First-principles data

We ran hybrid DFT (HSE06) on InZrSe3 (space group P-3m1) and found that its calculated E$_{g}$^dir is 1.58 eV.
We ran DFT (PBE) on Cr2 Li1 Mo1 O6 (space group #1) and found that its average volume per atom is 10.0 Å3/atom.
We ran DFT (r2SCAN) on Mn2 O9 V2 (space group #12) and found that its largest site-resolved magnetic moment is 2.28 μ_B, its spontaneous magnetization is 0.00 T and its min(E$_{non}$-FM) − E$_{FM}$ is -30 meV per magnetic atom.
When Cs1 O2 Tl1 (space group #92) is calculated with r²SCAN+rVV10, the ΔE$_{f}$ is -1.14 eV atom⁻¹.
When tetradymite-type Hf$_{2}$PTe$_{2}$ (space group #166) is calculated with r²SCAN+rVV10, the net magnetization is 0.00 μB per atom.
We ran r²SCAN+rVV10 on As1 Eu1 Li1 (space group #194) and found that its K$_{0}$ is 46 GPa.
When Rh3PdSi4 (space group R3) is calculated with DFT (r2SCAN), the net magnetization is 0.00 μB per atom.
We ran r²SCAN+rVV10 on Cd3 P2 (space group #137) and found that its net magnetization is 0.00 μB per atom.